Calculated properties

Within r²SCAN+rVV10, As3Ba2Pa (space group No. 12) is found to have an electron density of states mass of 0.85 m_e, an effective density of conduction states at 300 K of 2e+19 per cm³, a distance to the next conduction band of 0.21 eV, a hole mass of 1.4 m_e, a hole density of states mass of 2.6 m_e and an effective density of valence states at 300 K of 1.1e+20 per cm³.
Ag4F8LiNa3 (space group No. 12) was studied in r2SCAN meta-GGA, where its electron density of states mass equals 0.63 m_e, its effective density of conduction states at 300 K equals 1.3e+19 per cm³, its distance to the next conduction band equals 3.77 eV, its hole mass equals 11 m_e, its hole density of states mass equals 15 m_e and its effective density of valence states at 300 K equals 1.5e+21 per cm³.
Within r²SCAN+rVV10, BrCsI2Sn perovskite (space group No. 123) is found to have an electron density of states mass of 0.52 m_e, an effective density of conduction states at 300 K of 9.4e+18 per cm³, a distance to the next conduction band of 0.00 eV, a hole mass of 0.040 m_e, a hole density of states mass of 0.036 m_e and an effective density of valence states at 300 K of 1.7e+17 per cm³.
AcClTe (space group No. 62) was studied in r²SCAN+rVV10, where its electron density of states mass equals 0.44 m_e, its effective density of conduction states at 300 K equals 7.3e+18 per cm³, its distance to the next conduction band equals 0.97 eV, its hole mass equals 1.1 m_e, its hole density of states mass equals 1.3 m_e and its effective density of valence states at 300 K equals 3.9e+19 per cm³.
Al2CaO6Si (space group No. 9) was studied in r2SCAN meta-GGA, where its electron density of states mass equals 0.45 m_e, its effective density of conduction states at 300 K equals 7.6e+18 per cm³, its distance to the next conduction band equals 1.95 eV, its hole mass equals 12 m_e, its hole density of states mass equals 13 m_e and its effective density of valence states at 300 K equals 1.2e+21 per cm³.
Within r²SCAN+rVV10, FrGdMnSe3 (space group No. 63) is found to have an electron density of states mass of 3.7 m_e, an effective density of conduction states at 300 K of 1.8e+20 per cm³, a distance to the next conduction band of its spin of 0.02 eV, a hole mass of 3.8 m_e, a hole density of states mass of 6.8 m_e and an effective density of valence states at 300 K of 4.4e+20 per cm³.
Within r2SCAN meta-GGA, HfSnMoO6 (space group P42nm) is found to have an electron density of states mass of 17 m_e, an effective density of conduction states at 300 K of 1.8e+21 per cm³, a distance to the next conduction band of its spin of 0.00 eV, a hole mass of 10 m_e, a hole density of states mass of 13 m_e and an effective density of valence states at 300 K of 1.2e+21 per cm³.
Within r²SCAN+rVV10, Tl2InNpI6 (space group R3) is found to have an electron density of states mass of 18 m_e, an effective density of conduction states at 300 K of 2e+21 per cm³, a distance to the next conduction band of its spin of 0.04 eV, a distance to the conduction bottom of the other spin of 0.77 eV, a hole mass of 0.95 m_e and a hole density of states mass of 0.54 m_e.
BiO8P2Tl3 (space group No. 164) was studied in r2SCAN meta-GGA, where its electron density of states mass equals 3.6 m_e, its effective density of conduction states at 300 K equals 1.7e+20 per cm³, its distance to the next conduction band equals 0.00 eV, its hole mass equals 2.0 m_e, its hole density of states mass equals 5.4 m_e and its effective density of valence states at 300 K equals 3.2e+20 per cm³.
Within r2SCAN meta-GGA, RbK5F6 (space group C2/m) is found to have an electron density of states mass of 0.53 m_e, an effective density of conduction states at 300 K of 9.8e+18 per cm³, a distance to the next conduction band of 2.49 eV, a hole mass of 12 m_e, a hole density of states mass of 36 m_e and an effective density of valence states at 300 K of 5.3e+21 per cm³.
Within r²SCAN+rVV10, C9H6BrClS (space group No. 14) is found to have an electron density of states mass of 12 m_e, an effective density of conduction states at 300 K of 1e+21 per cm³, a distance to the next conduction band of 0.00 eV, a hole mass of 5.0 m_e, a hole density of states mass of 7.4 m_e and an effective density of valence states at 300 K of 5e+20 per cm³.
BYNO (Ba2YNbO6) (space group No. 87) was studied in r2SCAN meta-GGA, where its electron density of states mass equals 4.3 m_e, its effective density of conduction states at 300 K equals 2.2e+20 per cm³, its distance to the next conduction band equals 0.00 eV, its hole mass equals 2.6 m_e, its hole density of states mass equals 10 m_e and its effective density of valence states at 300 K equals 8e+20 per cm³.